Calculated properties

crystal, space group, case, theory, remark, result
trigonal Se, P3221, +1.6% biaxial strain in the (10-10) plane, PBEsol+D3(BJ), -, "strain-induced change in total energy 3.492 meV/atom; average in-plane normal stress (+ tensile, − compressive) 1.590 GPa"
AlGa2Sb3, P3m1, "(10-10) biaxial strain, ε = -1%", PET-MAD-S 1.6 (machine-learned potential), -, "strain-induced change in total energy 1.857 meV/atom; average in-plane normal stress (+ tensile, − compressive) -1.068 GPa"
HfN3NbZr, Imm2, "(001) biaxial strain, ε = +0.8%", PET-OMAD-S (machine-learned potential), -, "strain-induced change in total energy 2.227 meV/atom; average in-plane normal stress (+ tensile, − compressive) 3.869 GPa"
Ruddlesden-Popper O4Sr2Zr, I4/mmm, uniaxially strained by -0.5% along [110], SevenNet-l3i5 (machine-learned potential), -, strain-induced change in total energy 0.179 meV/atom; uniaxial normal stress (compression negative) -0.717 GPa
Nb3Mo3AgAl, Pmm2, -1.2% uniaxial strain along [010], PET-OMat-S (machine-learned potential), -, strain-induced change in total energy 1.619 meV/atom; uniaxial normal stress (compression negative) -2.564 GPa
zinc-blende AsIn, -, "[001], [110] shear strain component = +4.5%", PBE+D3(BJ), -, strain-induced change in total energy 6.057 meV/atom; τ 1.524 GPa
Ga4Sb3Bi, P-43m, +0.8% biaxial strain in the (001) plane, PET-OMAD-S (machine-learned potential), -, "strain-induced change in total energy 0.713 meV/atom; average in-plane normal stress (+ tensile, − compressive) 0.489 GPa"
HfSeTe, C2/m, -1.5% uniaxial strain along [010], r²SCAN+rVV10, doubtful: it includes the strain energy of another functional's geometry, strain-induced change in total energy 6.452 meV/atom
FeNi, Pmmn, "under biaxial strain of +2% in the (001) plane, other dimensions fixed", PET-OMat-S (machine-learned potential), -, "strain-induced change in total energy 10.52 meV/atom; average in-plane normal stress (+ tensile, − compressive) 7.213 GPa"
elpasolite Cs2F6InK, Fm-3m, "[110], [001] shear strain component = +3%", DFT (LDA), -, strain-induced change in total energy 0.765 meV/atom; τ 0.418 GPa
B2Ru, Pmmn, uniaxially strained by -2.4% along [100], PET-MAD-S 1.6 (machine-learned potential), -, strain-induced change in total energy 6.730 meV/atom; uniaxial normal stress (compression negative) -10.38 GPa
GeSiSn, Imm2, uniaxially strained by +3% along [100], GFN1-xTB (tight binding), -, strain-induced change in total energy 5.232 meV/atom; uniaxial normal stress (compression negative) 2.048 GPa
ordered Hf0.5Zr0.5O2, P-4m2, uniaxially strained by +2% along [110], DFT-PBE, -, strain-induced change in total energy 5.548 meV/atom; uniaxial normal stress (compression negative) 7.931 GPa
CNb2Si, P4/mmm, "(001) biaxial strain, ε = -2%", MACE-MPA-0 (machine-learned potential), -, "strain-induced change in total energy 19.99 meV/atom; average in-plane normal stress (+ tensile, − compressive) -12.18 GPa"
ordered Ge0.75Si0.25, R3m, "under biaxial strain of -2.25% in the (0001) plane, other dimensions fixed", GFN1-xTB (tight binding), -, "strain-induced change in total energy 14.21 meV/atom; average in-plane normal stress (+ tensile, − compressive) -4.495 GPa"
LiSbTe2, P-3m1, "-3% uniaxial strain along [0001], other dimensions held", vdW-DF-cx, -, strain-induced change in total energy 4.821 meV/atom; uniaxial normal stress (compression negative) -1.880 GPa